Formula & Space group & System & Theory & Remark & Result \\
\hline
diamond cubic Si & Fd-3m & Mn on Si's site, in its lowest form at each charge & DFT-HSE06 & - & ΔE$_f$ (q = -2, E$_F$ = E$_{VBM}$) at a hydrostatic volume change ΔV/V$_0$ = -1.5% 63 meV; ΔE$_f$ (q = -2, E$_F$ = E$_{VBM}$) at a hydrostatic volume change ΔV/V$_0$ = +1.5% -66 meV; formation enthalpy change of the defect in charge state -2 with uniaxial loading along [110] to -1% strain, preferred orientation, Fermi energy at the valence-band edge -126 meV; formation enthalpy change of the defect in charge state -2 with uniaxial loading along [110] to +1% strain, preferred orientation, Fermi energy at the valence-band edge -108 meV \\
4H-carborundum & - & cobalt dopant on a silicon site (CoSi), lowest-energy structure taken separately for each charge & DFT-HSE06 & not checked against measurements & ΔE$_f$ (q = -2, E$_F$ = E$_{VBM}$) at a hydrostatic volume change ΔV/V$_0$ = -1.5% 116 meV; ΔE$_f$ (q = -2, E$_F$ = E$_{VBM}$) at a hydrostatic volume change ΔV/V$_0$ = +1.5% -117 meV; E$_{form}$(ε$_{biax}$ = -2%) − E$_{form}$(ε$_{biax}$ = 0), (001) plane, q = -2, E$_F$ = E$_V$ 102 meV; E$_{form}$(ε$_{biax}$ = +2%) − E$_{form}$(ε$_{biax}$ = 0), (001) plane, q = -2, E$_F$ = E$_V$ -480 meV; formation enthalpy change of the defect in charge state -2 with uniaxial loading along [100] to -1% strain, preferred orientation, Fermi energy at the valence-band edge -83 meV; formation enthalpy change of the defect in charge state -2 with uniaxial loading along [100] to +1% strain, preferred orientation, Fermi energy at the valence-band edge -132 meV \\